r2SCAN+rVV10 predicts that the reaction O-H* + ZnEt2 → O-ZnEt* + C2H6 (first ligand exchange) on hydroxylated (0001) slab of hexagonal La2O3 bearing 10.0 OH per square nanometer of surface (1.20 nm² cell) has a length of the newly formed Zn-O bond in the product of 2.04 angstrom.